First-principles data

With DFT-r2SCAN, we obtain for Zn₂SnO₄ (P₄₁₂₂) doped to 1.5×10²¹ cm⁻³ with Hf on the Zn sublattice (6.25% of sites) (neutral dopant in a periodic supercell, site coordinated by 6 O, undoped r2SCAN lattice parameters, site symmetry 2, without SOC) (remark: not checked against measurements; another form is close in energy, and other methods may prefer it) a shift on doping of the lowest level into which the valence band edge splits of -0.451 eV, a spectral weight of the lowest level into which the valence band edge splits of 10 %, a shift on doping of the second-lowest level into which the valence band edge splits of -0.102 eV, a spectral weight of the second-lowest level into which the valence band edge splits of 43 %, a shift on doping of the third-lowest level into which the valence band edge splits of 0.047 eV and a spectral weight of the third-lowest level into which the valence band edge splits of 27 %.
With r2SCAN ΔSCF on r2SCAN+rVV10 geometries, we obtain for a surface Si atom (bonded to 3 N, and to Cl of the adsorbate; 0.2 Å below the adsorbate-free surface's top heavy atom) beside reacted SiHCl3 (split into Cl2HSi (on N and Si) and Cl (on Si)) on clean β-Si₃N₄(0001) slab (θ = 0.67 nm⁻²) (remark: its lab check passed, but had no case like this; the surface is metastable, as it has a lower form; other products may be lower) a core-level Si 2p3/2 binding energy (from the vacuum level of the adsorbate-free surface, calibrated to one measured line) of 107.95 eV, a core-level Si 2p3/2 binding-energy shift (relative to the substrate's own line) of 1.14 eV, an initial-state part of the Si 2p3/2 shift (relative to the substrate's own line) of 1.11 eV and a final-state (screening) part of the Si 2p3/2 shift (relative to the substrate's own line) of 0.03 eV.
With HISS, we obtain for an O vacancy in amorphous In-Ga-Zn oxide (In:Ga:Zn = 1:4:1) (remark: a learned potential made the glass; not checked against measurements) a standard deviation over samples of the long-range migration barrier from the deepest site (charge +2) of 0.30 eV.
With DFT-r2SCAN, we obtain for the N_O defect in a-Ga-Zn-O (Ga/Zn = 2/1) (in place of an O atom that had two Ga neighbors at 1.83 and 1.84 Å and one Zn neighbor at 2.02 Å) (remark: a learned potential made the glass; not checked against measurements, and a related check on crystals missed; one site in one model) a reaction energy of filling the O vacancy (negative if favourable) (from ½N2, charge 0 when empty and -1 when filled, Fermi level at the conduction band minimum) of 0.18 eV and a reaction energy of filling the O vacancy (negative if favourable) (from ½N2, charge +2 when empty and -1 when filled, Fermi level at the conduction band minimum) of -0.70 eV.
With ωB97M-V//ωB97X-D3(BJ), we obtain for the gas-phase ligand exchange SiH3N(CH3)2 + SiH(CH3)3 → SiH4 + Si(CH3)3(N(CH3)2) (remark: not checked against measurements) a reaction enthalpy at 298 K of -13.6 kJ/mol, a Gibbs energy of reaction at 100 °C and 1 bar of -5.0 kJ/mol, a Gibbs energy of reaction at 200 °C and 1 bar of -2.3 kJ/mol, a Gibbs energy of reaction at 300 °C and 1 bar of 0.4 kJ/mol and a Gibbs energy of reaction at 400 °C and 1 bar of 3.2 kJ/mol.
With HISS, we obtain for the F_O-Hᵢ complex in α-quartz silicon dioxide (N↑ − N↓ equivalent to 0 μB at q = +2 and 1 μB at q = +1, higher-lying local minimum at q = +1) (remark: one charge is never the lowest (negative U); the pair isn't bound at some charges; the carrier changes its orbital on the way; one vibration describes it poorly; from an extrapolated curve; such barriers missed their lab check, and real ones can be far lower) a Marcus capture barrier (electron capture at charge +2) of 0.03 eV and a Marcus capture barrier (hole capture at charge +1) of 0.73 eV.
Calculations on a surface C atom (bonded to 3 C, and to Si of the adsorbate; 0.2 Å above the adsorbate-free surface's top heavy atom) beside reacted SiMe3(NMe2) (split into C4H12NSi (on C) and CH3 (on C)) on bare diamond(100), with symmetric dimers (2×1) (coverage 0.99 per nm²) with r2SCAN ΔSCF on r2SCAN+rVV10 geometries (remark: its lab check passed, but had no case like this; other products may be lower) yield a core-level C 1s binding energy (from the vacuum level of the adsorbate-free surface, calibrated to one measured line) of 290.17 eV, a core-level C 1s binding-energy shift (relative to the substrate's own line) of -0.79 eV, an initial-state part of the C 1s shift (relative to the substrate's own line) of -0.52 eV and a final-state (screening) part of the C 1s shift (relative to the substrate's own line) of -0.27 eV.
Calculations on a surface Al atom (bonded to 4 O, and to O of the adsorbate; 1.6 Å below the adsorbate-free surface's top heavy atom) beside intact adsorbed EtOH on hydroxyl-terminated alpha-Al₂O₃(0001) with 5.1 terminal and 5.1 bridging OH groups per square nanometer (θ = 0.73 nm⁻²) with r2SCAN ΔSCF on r2SCAN+rVV10 geometries (remark: a bond of the surface opens) yield a core-level Al 2p3/2 binding-energy shift (relative to the substrate's own line) of 0.74 eV, an initial-state part of the Al 2p3/2 shift (relative to the substrate's own line) of 0.40 eV and a final-state (screening) part of the Al 2p3/2 shift (relative to the substrate's own line) of 0.34 eV.